DFT results

[a fit to the RPA's screening (on r2SCAN's bands)] half-Heusler ZrRhSb: inverse range of the dielectric screening = 1.39 Å⁻¹
[vdW-DF3-opt2] ScHO [#166]: computed Eg = 2.03 eV
[DFT (r2SCAN)] La₄Rh₃Au [#25]: atomic volume = 24.6 Å3/atom
[DFT (r2SCAN)] SrBi₂Ta₂O₉ [#139], (103) surface: surface energy γ = 1.11 J m⁻²
[r2SCAN+rVV10] TiPt2Cu [I4/mmm]: shear modulus μ = 99 GPa, tensile modulus = 260 GPa
[the study of doping limits (r2SCAN, against HSE06's band edges)] Hf₇SnO₁₆ [#1]: E_CBM − E_pin for n-type doping = 0.95 eV, Fermi-level limit for hole doping, measured upward from the top of the valence band = 1.03 eV
[r2SCANh] AgCu₈B₈C₃₁N₃₂ [#8]: computed Eg = 1.25 eV
[DFT (r2SCAN)] PbAl₂O₄ [#40]: bulk modulus B0 = 74 GPa
[G0W0@r2SCAN, before the exciton] MgCd₃Te₄ [#215]: computed Eg (G0W0, no excitonic correction) = 2.32 eV
[DFT (r2SCAN)] ullmannite-type IrSbSe, (211) surface (remark: may be polar): surface energy γ = 1.46 J m⁻²
[DFT (r2SCAN)] CaY₄Zn₅ [#123]: ρ = 5.22 g/cm3, energy relative to competing phases = 7 meV per atom, E_coh = 2.95 eV per atom, D(EF) = 0.81 per eV per atom
[r2SCAN+rVV10] Hf₄TiN₄ [#87]: elongation of the Wulff shape = 1, flatness of the Wulff construction = 1.051, surface area fraction of the dominant form on the equilibrium crystal shape = 53 %, area-weighted mean surface energy from the Wulff construction = 2.10 J m⁻², E_form (5 nm NP) = -1.562 eV per atom, sphericity of the Wulff shape = 0.86
[r2SCAN+rVV10] Hf₃Se₂ [#194]: ρ = 11.49 g/cm3, energy relative to competing phases = -1 meV per atom, E_coh = 6.22 eV per atom, D(EF) = 0.21 per eV per atom
[DFT (r2SCAN)] NaFe₆Ge₆ [#191]: formation energy from the elements = -0.05 eV per atom
[DFT (r2SCAN)] Mg₄PtCu [#97], (110) surface (remark: on the first side of (110), next to Cu): energy barrier for dissociating gaseous H₂ on the surface (r²SCAN) = 0.403 eV, transition-state energy ETS for dissociative adsorption of H₂ (r²SCAN) = 0.40 eV
[derived from HSE06, and from the study of doping limits (r2SCAN+rVV10, against HSE06's band edges)] CsCdP [P4/nmm]: doping-limit window width = 1.74 eV